DFT results

boundary diffusion of Si in hcp Ru along the (11$\bar{2}$2)[1$\bar{1}$00] symmetric tilt boundary was studied in r2SCAN meta-GGA (remark: this method missed its lab check), where its [1$\bar{1}$00] diffusion activation energy, migration plus any defect formation equals 3.74 eV, its [11$\bar{2}$$\bar{3}$] diffusion activation energy, migration plus any defect formation equals 3.52 eV, its minimum activation energy over directions, referenced to bulk diffusion equals -0.80 eV and its activation energy of the triple product sδD_gb minus that of bulk diffusion (easiest direction) equals -1.13 eV.
Br diffusion along the Σ11 symmetric tilt grain boundary of fcc Rh with boundary plane (113) and tilt axis [1$\bar{1}$0] was studied in r2SCAN meta-GGA (remark: this method missed its lab check), where its [1$\bar{1}$0] diffusion activation energy, migration plus any defect formation equals 2.21 eV, its [33$\bar{2}$] diffusion activation energy, migration plus any defect formation equals 2.86 eV, its minimum activation energy over directions, referenced to bulk diffusion equals -0.68 eV and its activation energy of the triple product sδD_gb minus that of bulk diffusion (easiest direction) equals -1.42 eV.